Q: What does EAM (force field) give for D022 tantalum trialuminide (uniaxial strain ∥ [001]: -2%) (remark: without LO-TO splitting)?
A: The ω_max(Γ) is 275 cm-1.

Task: estimate the MACE-MPA-0 (machine-learned potential) result for SiO2 in P6222 (+3% biaxial strain in the (10-10) plane).
Answer: strain energy per atom 16.72 meV per atom and average in-plane stress (tensile positive) 6.344 GPa

Task: estimate the MACE-MPA-0 (machine-learned potential) result for RuCoSi4 in R-3m, #166 (at a pressure of 5 GPa).
Answer: atomic volume 13.7 Å^3/atom

Task: estimate the DFT (PBEsol) result for Ba2NbPbO6 in P4/mmm, #123.
Answer: mass density 7.280 g/cc, average nearest-neighbor distance 2.230 Å, a 4.219 Å, lattice constant c 8.594 Å and average distance from the Ba site to its 12 nearest neighbors 3.005 Å

Q: What does DFT (PBE) give for ZrTi2 in I4/mmm, #139?
A: The D(EF) is 1.756 states/eV per atom and the mean Fermi velocity ⟨vF⟩ is 2.594 10⁵ m/s.

Task: estimate the r2SCAN meta-GGA result for HfZr2N3 in P-3m1, #164 (uniaxial strain ∥ [11-20]: +2.4%).
Answer: ⟨ε⊥⟩ -0.651 %

Task: estimate the DFT (PBE) result for NiAs-type chromium(II) selenide (shear strain of +3.6% between the [1-100] and [0001] directions) (remark: not the ground state).
Answer: calculated band gap 0.00 eV

Q: What does DFT (PBEsol) give for a sheet of SnGeSSe (+2% uniaxial strain along a shortest lattice vector)?
A: The E_vac − E_CBM is 3.76 eV.

Experiment gives unstrained SiC (3C, F-43m) a band gap of 2.23 eV (298 K, indirect).
Task: estimate the GW (G0W0@LDA) result for 3C-silicon carbide in F-43m, #216 (+2% (001) biaxial strain, out-of-plane dimension fixed).
Answer: calculated band gap 2.06 eV

Task: estimate the PET-MAD-S 1.6 (machine-learned potential) result for ordered SnTeSe0.5S0.5 in Pm, #6.
Answer: atomic volume 29.6 Å^3/atom

Task: estimate the PBE+U result for La4Mn3O10 in I4/mmm, #139.
Answer: atomic volume 13.2 Å^3/atom

Task: estimate the DFT (PBE) result for Tl2LiInCl6 in P-3m1, #164.
Answer: heat of formation -1.26 eV atom⁻¹

Q: What does DFT (PBEsol) give for Pb2ZrSnO6 in Pmm2?
A: The mh* (harmonic average over directions) is 0.617 m₀.

Q: What does rev-vdW-DF2 give for TiNbCN in P4/mmm, #123?
A: The heat of formation is -1.19 eV atom⁻¹.

Q: What does rSCAN give for Ti3Ta2Nb2N7 in R3m, #160 (at a pressure of 6 GPa)?
A: The density of states within about 0.4 eV of the Fermi energy is 0.400 states/eV per atom.

Q: What does DFT (PBE) give for Pd5PbSn in R3m, #160?
A: The atomic volume is 18.4 Å^3/atom.